DFT results

| Compound | Space group | Case | Method | Remark | Result |
|---|---|---|---|---|---|
| Sn2BeMgAs4 | I-4 | - | DFT-PBEsol | - | formation energy -0.20 eV per atom |
| GaCoMn | I4mm | (100) slab, 7.4 Å thick | DFT-HSE06 | doubtful: it includes the strain energy of another functional's geometry | surface energy 1.73 J/m² |
| BiInS2 | C2/m | (010) slab, 5.6 Å thick | DFT-r2SCAN | - | mean distance to the nearest neighbour 2.562 Å; distance between the film's outermost nuclei 4.015 Å; shortest distance between two atoms 2.447 Å |
| FeYGe2 | R-3m | - | DFT-PBEsol | not the ground state | bulk modulus 103 GPa |
| Sn3Ge4C | P3m1 | (11-20) slab, 6.1 Å thick | WC | doubtful: it includes the strain energy of another functional's geometry | surface energy 0.50 J/m² |
| FeSi-type AlPd | - | Cr_Al, 1/16 substitution | DFT-PBEsol | - | lattice constant a 4.854 Å; mean distance from the doped site to its 7 nearest neighbours 2.642 Å; change in volume per atom 0.197 % |
| HfWO4 | Cmmm | (100) surface, 13.5 Å film | DFT-PBEsol | - | density of states within about 0.2 eV of the Fermi level 0.378 states/eV per atom |
| aluminum chloride (AlCl3) | - | 2D slab | DFT-PBEsol | - | electron affinity 2.35 eV |
| NiLi2O2 | - | (0001)-cut slab, ~10 Å thick | DFT-HSE06 | - | electron affinity 0.81 eV |
| In3Co2 | P-3m1 | - | DFT-r2SCAN | - | density of states within about 0.4 eV of the Fermi level 0.703 states/eV per atom; largest spin moment on one atom 1.172 μB |
| Hg6MgTe7 | Cm | neutral Hg_i, relative to the pure elements, supercell of 42 atoms | MS2 | doubtful: it includes the strain energy of another functional's geometry | formation energy 1.12 eV |
| ordered In0.25Al0.75N | P2_1 | Si_N (site 1 of 4), 1/16 substitution | PET-OMat-S (machine-learned potential) | - | substitution energy 6.25 eV |
| ordered MoSe1.25Te0.75 | P1 | I_Te (site 1 of 3), 1/6 substitution | HSE06+D3(BJ) | doubtful: a missing or small moment may come from starting with too little spin, or none | calculated widest gap near the Fermi level 0.735 eV; calculated gap between filled and empty levels 0.000 eV |
| InCd2LiTe4 | I-42m | Si_In, 1/4 substitution | DFT-PBEsol | doubtful | substitution energy 1.60 eV |
| Ti4C3Sb | P6_3/mmc | P_C (site 1 of 2), 16.7% P doping | DFT-PBEsol | - | density of states within about 0.4 eV of the Fermi level 0.436 states/eV per atom |
| L12 AlPt3 | - | Pb_Al, 1/8 substitution | r²SCAN+SOC | doubtful: it includes the strain energy of another functional's geometry | substitution energy 2.75 eV |
| barium metaniobate (BaNb2O6) | Pbam | Pb_Nb, 1/8 substitution | DFT-HSE06 | doubtful: the run may have ended in a false, metastable or unconverged electronic or spin state | substitution energy 10.21 eV |
| Y3CBi | P4/mbm | - | PET-OMAD-S (machine-learned potential) | doubtful | volume 22.9 Å³ per atom |
| In4Zn4PO9 | Cm | pair in the far arrangement | DFT-HSE06 | - | calculated widest gap near the Fermi level 0.256 eV; calculated gap between filled and empty levels 0.000 eV |
| ordered Mg0.75Cd0.25O | Pmn2_1 | Ga_Mg (site 1 of 2), 1/12 substitution | DFT-HSE06 | - | calculated widest gap near the Fermi level 3.244 eV; calculated gap between filled and empty levels 0.000 eV |
| Ga3PAs2 | Cc | (010) slab, 17.8 Å thick | DFT-r2SCAN | - | ionization energy 5.24 eV |
| In2Ga6P7As | R3m | Sn substituting for Ga (site 5 of 6), 1 in 18 | optB86b-vdW | - | calculated widest gap near the Fermi level 0.469 eV; calculated gap between filled and empty levels 0.000 eV |
| Bi3Sb3O3AsS5 | Cmm2 | pair arrangement: intermediate | HSE06+D3(BJ) | doubtful: it includes the strain energy of another functional's geometry | interaction energy of the pair (negative for attraction) 0.995 eV |
| CuBa2P2O8 | C2/m | (001) slab, 6.6 Å thick | HISS | not the ground state | magnetic moment 0.08 μB per atom |